DFT results

compound  theory  remark  reaction energy relative to isolated adsorbed species, without coadsorbate interactions [eV]
*C$_{2}$H$_{4}$ → *CH$_{2}$CH + *H over Ru(10$\bar{1}$1)  optB88-vdW//rev-vdW-DF2  not checked against measurements  -0.21